DFT results

- AuNa₂Sb (Cmcm): DFT-HSE06 calculated smallest direct gap 0.72 eV, mass density 5.80 g/cm^3, formation energy with respect to competing phases -68 meV/atom
- CaRb₂XeO₆ (Fm3̄m): DFT-PBE calculated smallest direct gap 1.33 eV